{"compound": "TlNi4O8", "space_group": "I4/m", "method": "DFT (r2SCAN)", "D_calc [g cm⁻³]": 7.25, "E_coh [eV/atom]": 4.28, "density of states at the Fermi level [per eV per atom]": 0.35}
{"compound": "chalcopyrite cadmium tin phosphide", "measured": "density = 4.853 g/cm³ (chalcopyrite, X-ray)", "method": "r2SCAN+rVV10", "D_calc [g cm⁻³]": 4.83, "E_hull (compound itself excluded from the hull) [meV/atom]": -31, "E_coh [eV/atom]": 3.13}
{"compound": "NaMg3NbAs4", "space_group": "P-43m", "method": "DFT (r2SCAN)", "D_calc [g cm⁻³]": 3.23, "E_hull (compound itself excluded from the hull) [meV/atom]": 109, "E_coh [eV/atom]": 3.32}
{"compound": "ordered PbSn0.5Ge0.5Te2", "space_group": "Cm", "method": "r2SCAN+rVV10", "D_calc [g cm⁻³]": 7.25, "E_hull (compound itself excluded from the hull) [meV/atom]": 25, "E_coh [eV/atom]": 3.28}